[GGA-PBEsol] TaNi6Zn in P-6m2, neutral Zn-on-Ni antisite (site 1 of 2), 24-atom cell, from the pure elements: formation enthalpy = 0.2 eV
[r2SCAN+SOC] PtSeTe in P-3m1, neutral Te-on-Pt antisite (next to 3 Se and 3 Te), 36-atom cell, from the pure elements (remark: doubtful: it includes the strain energy of another functional's geometry): formation enthalpy = 2.1 eV
[DFT-LDA] trigonal W₂Mo₂S₅Te₃ in P3m1, Oᵢ⁰, 48-atom supercell, referenced to the pure elements (remark: doubtful: it includes the strain energy of another functional's geometry): formation enthalpy = -1.8 eV
[OFR2] trigonal Pt₂Se₃Te in P3m1, Se_Pt⁰ (site 3 of 4), 36-atom supercell, referenced to the pure elements (remark: doubtful: it includes the strain energy of another functional's geometry): formation enthalpy = 1.6 eV